Calculated properties

compound  symmetry  system  method  remark  defect formation energy [eV]
Ni2CuIn  I-4m2  neutral In vacancy, 32-atom cell, from the pure elements  DFT-r2SCAN  -  2.29
IrPtCuAl  F-43m  neutral iridium monovacancy (V_Ir), supercell size: 32 atoms, reference: pure elements  rev-vdW-DF2  doubtful: it includes the strain energy of another functional's geometry  0.48
W₂Fe₃P  P6₃/mmc  neutral iron-on-phosphorus antisite (Fe_P), supercell size: 36 atoms, reference: pure elements  DFT-r2SCAN  -  1.12
In₅AlAs₄Sb₂  P3m1  neutral indium monovacancy (V_In) (site 2 of 5), supercell size: 36 atoms, reference: pure elements  DFT-r2SCAN  -  3.67
Ga2SSe2  I41md  neutral Ga interstitial, 50-atom cell, from the pure elements  DFT-PBEsol  -  1.38
Ru2NiAl2  I4mm  neutral Al vacancy (8-fold site), 25-atom cell, from the pure elements  DFT-r2SCAN  -  4.07
C14 Laves phase Na2Ba  P63/mmc  neutral N interstitial, 36-atom cell, Ba-rich  DFT-HSE06  doubtful: it includes the strain energy of another functional's geometry  0.00
LaSc₂NO₂  P-3m1  neutral scandium monovacancy (V_Sc), supercell size: 24 atoms, reference: pure elements  DFT-PBEsol  -  4.59